{"formula": "M-gadolinium tantalate", "case": "Gd-site Lu, sublattice concentration 1/4", "xc": "DFT (PBEsol)", "total spin magnetic moment of the cell [μ_B]": 21, "highest spin magnetic moment among all atomic sites [μ_B]": 6.869}
{"formula": "In3GaP3As", "sg": "P3m1", "case": "neutral P vacancy (next to 4 In), 32-atom cell", "xc": "DFT (PBEsol)", "remark": "doubtful", "total spin magnetic moment of the cell [μ_B]": 0.427, "highest spin magnetic moment among all atomic sites [μ_B]": 0.031}